First-principles data

## single gas-phase pair of neutral V and Ru atoms, lowest electronic state found, relative to the separate atoms
scalar-relativistic r²SCAN results
remark: not checked against measurements; r2SCAN's free V atom has a configuration that isn't the lowest in CCSD(T)
interaction energy (0.9 Å apart): 166.5 eV
interaction energy (1 Å apart): 96.06 eV
interaction energy (1.1 Å apart): 54.87 eV
interaction energy (1.2 Å apart): 30.13 eV
interaction energy (1.3 Å apart): 14.89 eV
interaction energy (1.4 Å apart): 5.816 eV

## single gas-phase pair of neutral Xe and Ta atoms, lowest electronic state found, relative to the separate atoms
scalar-relativistic ωB97M-V results
remark: not checked against measurements
interaction energy (0.4 Å apart): 8456.0 eV
interaction energy (0.45 Å apart): 5842.3 eV
interaction energy (0.5 Å apart): 4173.3 eV
interaction energy (0.6 Å apart): 2288.8 eV
interaction energy (0.7 Å apart): 1313.4 eV
interaction energy (0.8 Å apart): 781.7 eV

## single gas-phase pair of neutral Cr and Ta atoms, lowest electronic state found, relative to the separate atoms
scalar-relativistic CCSD(T) results
remark: not checked against measurements; lacks spin-orbit coupling, which matters here
interaction energy (1 Å apart): 118.7 eV
interaction energy (1.1 Å apart): 68.52 eV
interaction energy (1.2 Å apart): 38.61 eV
interaction energy (1.3 Å apart): 20.65 eV

## single gas-phase pair of neutral Mn and Tc atoms, lowest electronic state found, relative to the separate atoms
scalar-relativistic r²SCAN results
remark: not checked against measurements
interaction energy (0.25 Å apart): 10927.7 eV
interaction energy (0.3 Å apart): 7118.9 eV
interaction energy (0.35 Å apart): 4754.8 eV
interaction energy (0.4 Å apart): 3314.7 eV
interaction energy (0.45 Å apart): 2373.2 eV
interaction energy (0.5 Å apart): 1737.0 eV

## single gas-phase pair of neutral Al and Sn atoms, lowest electronic state found, relative to the separate atoms
scalar-relativistic CCSD(T) results
remark: not checked against measurements; the basis may hold a barely bound electron too tightly
interaction energy (0.4 Å apart): 2317.2 eV

## an isolated pair of neutral O and W atoms, lowest electronic state found, relative to the separate atoms
scalar-relativistic PBE0 results
remark: not checked against measurements
interaction energy (0.5 Å apart): 865.4 eV
interaction energy (0.6 Å apart): 470.9 eV
interaction energy (0.7 Å apart): 260.1 eV

## single gas-phase pair of neutral Cl and Ar atoms, lowest electronic state found, relative to the separate atoms
scalar-relativistic LDA results
remark: not checked against measurements
interaction energy (1.6 Å apart): 7.912 eV
interaction energy (1.8 Å apart): 3.524 eV
interaction energy (2 Å apart): 1.332 eV
interaction energy (2.2 Å apart): 0.319 eV
interaction energy (2.4 Å apart): -0.088 eV
interaction energy (2.6 Å apart): -0.209 eV

## an isolated pair of neutral Ag and Cd atoms, lowest electronic state found, relative to the separate atoms
scalar-relativistic r²SCAN results
remark: not checked against measurements
interaction energy (0.35 Å apart): 8727.4 eV
interaction energy (0.4 Å apart): 6008.5 eV
interaction energy (0.45 Å apart): 4331.5 eV
interaction energy (0.5 Å apart): 3219.9 eV
interaction energy (0.6 Å apart): 1838.5 eV
interaction energy (0.7 Å apart): 1050.3 eV

## an isolated pair of neutral Cl and Ni atoms, lowest electronic state found, relative to the separate atoms
scalar-relativistic CCSD(T) results
remark: not checked against measurements
interaction energy (1.1 Å apart): 35.30 eV
interaction energy (1.2 Å apart): 21.30 eV
interaction energy (1.3 Å apart): 12.08 eV
interaction energy (1.4 Å apart): 5.994 eV
interaction energy (1.5 Å apart): 2.013 eV
interaction energy (1.6 Å apart): -0.530 eV

## single gas-phase pair of neutral Fe and La atoms, lowest electronic state found, relative to the separate atoms
scalar-relativistic MP2 results
remark: not checked against measurements
interaction energy (1 Å apart): 133.1 eV
interaction energy (1.1 Å apart): 77.47 eV
interaction energy (1.2 Å apart): 44.28 eV

## single gas-phase pair of neutral H and Ca atoms, lowest electronic state found, relative to the separate atoms
scalar-relativistic CCSD(T) results
remark: not checked against measurements
interaction energy (0.05 Å apart): 4121.0 eV
interaction energy (0.07 Å apart): 2638.9 eV
interaction energy (0.1 Å apart): 1580.2 eV
interaction energy (0.125 Å apart): 1120.7 eV
interaction energy (0.15 Å apart): 837.1 eV
interaction energy (0.2 Å apart): 520.1 eV

## single gas-phase pair of neutral Ag and Os atoms, lowest electronic state found, relative to the separate atoms
scalar-relativistic LDA results
remark: not checked against measurements; lacks spin-orbit coupling, which matters here
interaction energy (1.8 Å apart): 4.892 eV
interaction energy (2 Å apart): 0.288 eV
interaction energy (2.2 Å apart): -1.576 eV
interaction energy (2.4 Å apart): -2.148 eV